| compound | symmetry | system | experiment | method | remark | result |
|---|---|---|---|---|---|---|
| (1 1 0) FeRu surface | No. 123 | 7.3 Å thick layer | - | RPBE | doubtful | work function 4.7 eV |
| (0001) hexagonal chromium disilicide surface | - | 10.5 Å thick layer | bulk CrSi2 (P6222): smallest direct gap 0.67 eV (optical absorption) | HSE06 | - | theoretical smallest direct gap 0.452 eV |
| Hf$_4$ZrSc$_3$Si$_4$Ge$_4$ | No. 8 | - | - | LDA | doubtful: it includes the strain energy of another functional's geometry | energy of formation -0.9 eV/atom |
| NiSi | - | (001) film, about 11 Å thick, with Ti for the outermost Ni | - | PBEsol | - | theoretical band gap 0.0 eV |
| ZrPtSi | No. 62 | neutral nitrogen at an interstitial site, 24-atom cell, chemical potentials of the pure elements | - | PET-MAD-S 1.6 (machine-learned potential) | - | defect formation energy -0.1 eV |
| hafnium titanate | No. 113 | - | HfTiO4 (orthorhombic, Pbcn): optical gap 3.42 eV (film, annealed, indirect allowed transition, XPS Hf:Ti 0.38:0.62, optical absorption) | r2SCANh | - | theoretical widest gap near the Fermi level 3.526 eV; theoretical gap between filled and empty levels 3.526 eV |
| Cu$_2$SeBr | No. 160 | chlorine substitutional on bromine, dopant: Cl, 25% | - | revPBE+SOC | - | density of states within about 0.4 eV of the Fermi level 0.549 states/eV per atom |
| Ta3S2O2 | Pm | - | - | PBE | - | density of states within about 0.4 eV of the Fermi level 0.360 states/eV per atom |
| (11-20) Cd$_4$HgS$_5$ surface | No. 160 | 6.3 Å thick layer | - | PBE | - | ionization energy 5.8 eV |
| Sn$_7$Ge | No. 215 | phosphorus substitutional on germanium, 1/4 substitution | - | LDA | - | substitution energy 0.5 eV |
| (0 0 1) SnGe$_2$O$_6$ surface | No. 15 | 5.3 Å thick layer | - | r2SCAN | - | theoretical band gap 1.8 eV |
| GeSi3 | C2/m | (100) surface, 19.0 Å film, hydrogen-capped | - | HSE06@PBE | - | electron affinity 3.6 eV |
| ScInSi2O7 | C2 | neutral O vacancy (site 1 of 4), 33-atom cell, from the pure elements | - | r2SCAN | - | defect formation energy 6.2 eV |
| AlBN2 | P3m1 | Mg substituting for Al, 1 in 9 | - | vdW-DF-C09 | doubtful: it includes the strain energy of another functional's geometry | substitution energy 3.5 eV |
| Ge3Si3N8 | C2 | Ga substituting for Si (site 2 of 2), 1 in 6 | - | r2SCAN+D3(BJ) | - | net spin moment of the cell 1 μB; largest spin moment on one atom 0.082 μB |
| HfNb$_2$Mo$_3$N$_6$ | No. 187 | - | - | PBEsol | - | density of states within about 0.4 eV of the Fermi level 0.450 states/eV per atom |